First-principles data

Calculations on Bi3InSe6 in R3m with rev-vdW-DF2 yield a density of 7.17 g/cm³ and an energy above competing phases of 1 meV/atom.
Calculations on NiZnAl4 in I41/amd with r²SCAN yield a density of 4.01 g/cm³, an energy above competing phases of 9 meV/atom, a cohesive energy of 3.68 eV/atom and a states at Fermi level of 0.30 per eV per atom.